DFT results

| Compound | Space group | Functional | Volume-normalised absorption cross-section of a small spherical particle in water over 400–700 nm [μm²/μm³] | Volume-normalised absorption cross-section of a small spherical particle in water over 700–1350 nm [μm²/μm³] |
|---|---|---|---|---|
| Ca3RhN3 | Cmcm, orthorhombic | r2SCAN | 6.6 | 2.7 |
| ZrTaIr6 | P4/mmm | r2SCAN | 6.8 | 4.8 |
| Sr2LaPt9 | R-3m, rhombohedral | r2SCAN | 15 | 4.1 |
| SrNiGa | P4/nmm | r2SCAN | 30 | 7.9 |